Simulation summary

| Formula | Space group | Method | Remark | Result |
|---|---|---|---|---|
| Li3ClI2 | Imm2 | revTPSS | - | calculated Eg (direct) 4.552 eV |
| 1T-ZrTe2 | P-3m1, No. 164 | r²SCAN+rVV10 | doubtful | DOS within ~0.4 eV of EF 0.241 states/eV per atom |